Formula  Space group  Case  Functional  Remark  Result
TiSiO4  I41md  V substituting for Ti, 25% V  DFT (PBE)  doubtful  maximum local spin moment 0.983 Bohr magnetons
Ba2SrCaZr4O12  I4/mmm  -  DFT-LDA  -  calculated E_gap 3.09 eV
iron(III) tantalate  P2₁/c  (0 0 1) face, 5.1 Å thick film  DFT (PBEsol)  not the ground state  ionization potential (IP) 6.01 eV
ReVSi₄  C2/m  (1 0 0) face, 7.7 Å thick film  DFT (PBE)  -  WF 4.47 eV
HfTiO4  C2/m  (100) surface, 18.1 Å film  DFT (PBEsol)  -  surface energy γ 0.98 J/m²
ordered Sn₀.₅Si₀.₅O₂  I4̄  (1 0 0) face, 7.9 Å thick film  HSE06@PBE  -  calculated lowest direct bandgap 4.902 eV
BTaO4  I41/amd  -  HSE06@PBE  -  calculated E_gap 5.61 eV
Sc4O3Se2S  C2  (100) surface, 8.8 Å film  DFT (PBE)  doubtful: the cells may differ in a second way, such as a distortion that only some of them made, so their differences needn't come from the stated change  surface energy γ 0.15 J/m²